Q: What does MACE-MPA-0 (machine-learned potential) give for Ba3TaNbO8 [R3m] (remark: doubtful: the cell and its end members may not have kept one structure)?
A: The formation energy referenced to the R-3m phases of Ba3Nb2O8 and Ba3Ta2O8 is 1.241 meV atom⁻¹.